DFT results

With PBEsol, we obtain for tetragonal FeCo2Rh intermetallic in I4/mmm (remark: without LO-TO splitting) a highest zone-center phonon of 266 cm⁻¹.

Calculations on MgLaLuO4 in Aem2 with SevenNet-l3i5+D3(BJ) (machine-learned potential) (remark: without LO-TO splitting) yield a highest zone-center phonon of 689 cm⁻¹.

Calculations on ZrTi4N5 in I4/mmm with SevenNet-0 (machine-learned potential) (remark: without LO-TO splitting) yield a highest zone-center phonon of 573 cm⁻¹.

With PET-OMat-S (machine-learned potential), we obtain for rhombohedral tantalum titanium carbide Ta4TiC5 in R-3m (remark: without LO-TO splitting) a highest zone-center phonon of 650 cm⁻¹.

With EAM (force field), we obtain for Ni3Cu7 in Cm (remark: without LO-TO splitting) a highest zone-center phonon of 281 cm⁻¹.

Calculations on hexagonal ordered GaTe0.5Se0.5 in P63mc (+1.6% biaxial strain in the (0001) plane, other dimensions held) with rev-vdW-DF2 (remark: without LO-TO splitting) yield a highest zone-center phonon of 276 cm⁻¹.

Calculations on ScNiZnAl in F-43m with MACE-MPA-0 (machine-learned potential) (remark: without LO-TO splitting) yield a highest zone-center phonon of 260 cm⁻¹.

Calculations on monoclinic C32H16O6 in P21/c (at 2 GPa) with HSE06+D3(BJ) (remark: without LO-TO splitting) yield a highest zone-center phonon of 3269 cm⁻¹.

Calculations on triclinic C28H24N2O4S4 in P-1 (at 2 GPa) with rVV10 (remark: doubtful: the cell isn't fully relaxed; without LO-TO splitting) yield a highest zone-center phonon of 3172 cm⁻¹.

Calculations on Ca3Fe2O6 in R-3c with MACE-MPA-0 (machine-learned potential) (remark: without LO-TO splitting) yield a highest zone-center phonon of 552 cm⁻¹.

With PET-OMat-S (machine-learned potential), we obtain for Ag3NbS3Se in R3m (remark: without LO-TO splitting) a highest zone-center phonon of 380 cm⁻¹.

With SevenNet-l3i5 (machine-learned potential), we obtain for cubic UPdZn4 intermetallic in F-43m (remark: without LO-TO splitting) a highest zone-center phonon of 276 cm⁻¹.

With SevenNet-l3i5 (machine-learned potential), we obtain for In6NP4As in P3m1 (remark: without LO-TO splitting) a highest zone-center phonon of 462 cm⁻¹.

Calculations on trigonal scandium indium silicide ScInSi2 in P-3m1 with PBEsol (remark: without LO-TO splitting) yield a highest zone-center phonon of 365 cm⁻¹.

With MACE-MPA-0 (machine-learned potential), we obtain for orthorhombic niobium palladium silicide Nb3Pd4Si4 in Immm (remark: without LO-TO splitting) a highest zone-center phonon of 436 cm⁻¹.

With PET-MAD-S 1.6 (machine-learned potential), we obtain for Sr4AuZn3 in Pmm2 (remark: without LO-TO splitting) a highest zone-center phonon of 158 cm⁻¹.